{"formula": "InMnYBr6", "sg": "P-31c", "xc": "r2SCAN+U+rVV10", "calculated least direct gap [eV]": 3.10}
{"formula": "cubic LuH2", "xc": "r2SCAN meta-GGA", "reflectance (450 nm) [%]": 29, "reflectance (550 nm) [%]": 15, "reflectance (633 nm) [%]": 2, "reflectance (650 nm) [%]": 1}
{"formula": "ScYS3", "sg": "Pnma", "xc": "r2SCAN meta-GGA", "electron density of states mass [m_e]": 0.47, "effective density of conduction states at 300 K [per cm³]": 8.1e+18, "distance to the next conduction band [eV]": 0.55, "hole mass [m_e]": 0.61, "hole density of states mass [m_e]": 0.60, "effective density of valence states at 300 K [per cm³]": 1.2e+19}
{"formula": "AuCuPd2", "sg": "P4/mmm", "xc": "r2SCAN meta-GGA", "resistivity times mean free path along worst axis [×10⁻¹⁶ Ω m²]": 10.3}